According to GGA-PBE, CoPdRuSi6 [Imm2] has a volume of 14.5 Å³ per atom.
At the rSCAN level, Se4SnW [P2/m] shows a N(E) within ~0.2 eV of EF of 0.339 states/eV per atom.